{"formula": "GdPt5", "sg": "P6/mmm, #191", "xc": "PET-OMat-S (machine-learned potential)", "shear modulus (VRH average) [GPa]": 76.93, "Young's modulus E in the Hill approximation [GPa]": 202.0, "C11 [GPa]": 265.2, "C12 [GPa]": 130.5, "C13 [GPa]": 120.4, "C33 [GPa]": 354.0}
{"formula": "LaCuOS (lanthanum copper oxysulfide)", "sg": "P4/nmm, #129", "xc": "PET-OMAD-S+D3(BJ) (machine-learned potential)", "remark": "without LO-TO splitting", "highest phonon wavenumber at q = 0 (without LO–TO splitting) [cm⁻¹]": 408}
{"formula": "TaNbN2", "sg": "P-6m2", "xc": "GGA-PBE", "remark": "doubtful", "mean density of states in a window of roughly ±0.2 eV centred on EF [states/eV per atom]": 0.071}
{"formula": "wurtzite InN", "sg": "P63mc", "case": "-2.25% biaxial strain in the (11-20) plane, other dimensions held", "xc": "GGA-PBE", "total energy per atom referenced to zero strain [meV atom⁻¹]": 14.79, "average in-plane stress (tensile positive) [GPa]": -6.779}
{"formula": "RuAg2", "sg": "Fm-3m, #225", "case": "lattice parameters set to RuCu2 values", "xc": "GGA-PBE", "magnetic moment [μ_B/atom]": 0.59}
{"formula": "Ti3TaSi4", "sg": "Pmmm, #47", "case": "[001] axis strained by -3.6%, remaining dimensions unchanged", "xc": "GGA-PBEsol", "mean density of states in a window of roughly ±0.2 eV centred on EF [states/eV per atom]": 0.578, "total energy per atom referenced to zero strain [meV atom⁻¹]": 17.06, "σ_uniaxial (tensile > 0) [GPa]": -10.58}
{"formula": "TaSi5C5Sn", "sg": "P3, #143", "case": "+3% [11-20] uniaxial strain", "xc": "GGA-PBE", "computed energy band gap [eV]": 0.00}
{"formula": "RbLaIrO4", "sg": "I4mm, #107", "xc": "BLYP", "mean density of states in a window of roughly ±0.2 eV centred on EF [states/eV per atom]": 0.593}
{"formula": "Sc2Bi2Te3", "sg": "R-3m, #166", "xc": "PBE+D3(BJ)", "V/N [A^3/atom]": 29.3}
{"formula": "Ru4GeSi", "sg": "P-6m2", "xc": "GGA-PBEsol", "V/N [A^3/atom]": 13.4}
{"formula": "HfTiO4 (hafnium titanate)", "sg": "R-3m, #166", "case": "at 15 GPa", "xc": "GGA-PBEsol", "ΔV/V [%]": -4.909}
{"formula": "C5Ge3Si2", "sg": "Cm, #8", "xc": "GFN1-xTB (tight binding)", "bulk elastic modulus [GPa]": 171}
{"formula": "Ga5AlP6", "sg": "C222, #21", "xc": "r2SCAN meta-GGA", "largest Ga–ligand distance in the first coordination shell [Å]": 2.364}
{"formula": "WMoCo6", "sg": "P-6m2, #187", "case": "at 2.5 GPa", "xc": "GGA-PBE", "magnetic moment [μ_B/atom]": 0.20}
{"formula": "BaSrTiSnO6", "sg": "Pmm2", "xc": "DFT-LDA", "remark": "without LO-TO splitting", "highest phonon wavenumber at q = 0 (without LO–TO splitting) [cm⁻¹]": 787}
{"formula": "In2SbP", "sg": "P-4m2, #115", "xc": "SevenNet-l3i5 (machine-learned potential)", "bulk elastic modulus [GPa]": 44}